First-principles data

Calculations on the (301̄) face of Mg₂TeSe (space group Cm) (top layer Mg, then Mg₂Te₂Se₂, from the bulk band edges) with r²SCAN+rVV10 yield a VBM depth below vacuum of 6.03 eV. With r2SCAN, we obtain for the (101̄0) face of C40 WSi₂ (top layer half a layer of Si, then Si, from the bulk band edges) a VBM depth below vacuum of 4.21 eV. With HSE06, we obtain for the (101̄) face of LiSrBO₃ (space group P2₁/c) (top layer LiO, then O, from the bulk band edges) a VBM depth below vacuum of 6.00 eV. Calculations on the (112̄0) face of Na₆CoS₄ (space group P6₃mc) (top layer Na (out of NaS), then S (out of NaS), Na, Na₂CoS₂, Na, NaS, NaS and Na, from the bulk band edges) with r2SCAN yield a VBM depth below vacuum of 3.09 eV. Calculations on the (001) face of double perovskite Ca₃WO₆ (top layer O, then O and CaW, from the bulk band edges) with r2SCAN yield a VBM depth below vacuum of 6.29 eV. With r2SCAN, we obtain for the (110) surface of KO3 (space group I4/mcm) (ending in half a plane of K over O, from the bulk band edges) a VBM depth below vacuum of 4.33 eV. With r2SCAN, we obtain for the (110) face of LaNb₃O₉ (space group C2/m) (top layer 2 O (out of NbO₂), then O, Nb (out of NbO₂), LaO, NbO₂, O, NbO₂, LaO, NbO₂, O, NbO₂ and O, from the bulk band edges) a VBM depth below vacuum of 6.95 eV. Calculations on the (001) face of AlVO₃ (space group P1̄) (top layer V, then 3 O, from the bulk band edges) with r²SCAN+U yield a VBM depth below vacuum of 4.36 eV. Calculations on the (100) surface of NH4NaSO4·2H2O (space group P212121) (ending in O (out of NaO) over half a plane of H, Na (out of NaO), O, NH3SO, H2O3, 2 H, 2 H, H2O3, NH3SO, O, NaO, 2 H, NaO and O, from the bulk band edges) with r²SCAN+rVV10 yield a VBM depth below vacuum of 6.86 eV. Calculations on the (001) face of KAsOF₄ (space group P2₁/c) (top layer 2 F, then KF, from the bulk band edges) with HSE06 yield a VBM depth below vacuum of 8.62 eV. With HSE06, we obtain for the (101̄1) face of CaGa₂As₂ (space group P6₃/mmc) (top layer half a layer of CaGa₂, then Ga, from the bulk band edges) a VBM depth below vacuum of 3.35 eV. With r2SCAN, we obtain for the (001) face of Zn₂SnGeP₄ (space group I4̄) (top layer half a layer of ZnSn, then 2 P, from the bulk band edges) a VBM depth below vacuum of 4.71 eV.